formula  symmetry  case  method  remark  result
O vacancy with added H near the amorphous HfO₂/amorphous Al₂O₃ interface  -  at a depth of 0.1 Å in amorphous Al₂O₃ from interface 1  HSE06  one site in one model; a lower structure may be missing; the passivant doesn't stay bonded at the defect; its depth differs with its charge; not checked against measurements  Eb (positive if bound) vs. interstitial H 4.6 Å into amorphous Al₂O₃, EF at the valence band maximum of amorphous HfO₂ 0.47 eV
Si(111) with a monolayer of H (one on each outermost Si atom)  -  etch step (*Si)3Si(CH3) + HF(g) → (*Si)2SiF(CH3) + *SiH (HF breaking the Si-Si back bond), periodic slab with a lateral area of 1.15 nm²  HSE06-D3(BJ)//r2SCAN+rVV10  not checked against measurements  reactant adsorption energy (negative if bound) -0.16 eV; energy of reaction (infinitely separated reactants to product) 0.01 eV
HfSiO4  I41/amd  Al on Si's site next to Al on Si's site, charge -1, spin 1/2, about Cs symmetry, nucleus: Al with 4 O at 1.70 to 1.81 Å, part of the defect, 1.81 Å from the atom with the most spin  HSE06  this charge is never the stable one; the isotropic part lacks core polarization  smallest-magnitude principal component of A(²⁷Al) -18.5 MHz; intermediate-magnitude principal component of A(²⁷Al) -22.3 MHz; largest-magnitude principal component of A(²⁷Al) -23.2 MHz
β-Si₃N₄(101̄0) with a mixed termination of 4.5 NH₂ nm⁻² and 4.5 NH nm⁻²  -  etch step (*N)3SiF + HCl(g) → (*N)2SiClF + *NH (HCl breaking the Si-N back bond), periodic slab with a lateral area of 1.32 nm²  rev-vdW-DF2//r2SCAN+rVV10  r2SCAN+rVV10 missed its lab check on barriers; a higher saddle may lie on the way  transition-state energy relative to the separated reactants 0.78 eV; activation energy of the reverse reaction 0.31 eV